{"compound": "Hf2BCl2", "space_group": "R-3m", "method": "r²SCAN+rVV10", "plasma frequency [eV]": 4.01, "rms Fermi velocity [×10⁵ m/s]": 7.45, "resistivity times mean free path [×10⁻¹⁶ Ω m²]": 22.8, "lowest plasma frequency [eV]": 0.42, "highest plasma frequency [eV]": 4.90, "resistivity times mean free path along best axis [×10⁻¹⁶ Ω m²]": 15.3}